Calculated properties

* Ag7V8O24 (space group P2), neutral O vacancy, O-rich: r2SCAN E_form 0.55 eV
* TiLaClF6 (space group #194): derived from HSE06, and from the study of self-trapping (r2SCAN, with the carrier's self-interaction removed), with any spin-orbit correction computed electron polaron level relative to the valence band maximum, with any spin-orbit correction to Eg 1.42 eV
* Al2Si9C9O4 (space group #156): r2SCAN+rVV10 heat of formation -1.03 eV atom⁻¹
* K2ZnN4 (space group #10): r2SCAN+rVV10 heat of formation -0.09 eV atom⁻¹
* Ti5ScN4 (space group #2), (2-21) slab: r2SCAN surface energy σ 1.85 J/m²
* W4O3TeF16 (space group #1): r2SCAN magnetic moment 0.00 μB per atom
* Sr4Bi6O19 (space group I23): the study of doping limits (r2SCAN, against HSE06's band edges) VBM-referenced Fermi energy at the hole-doping limit 1.42 eV
* Fe3Se7 (space group #15): r2SCAN+rVV10 heat of formation -0.27 eV atom⁻¹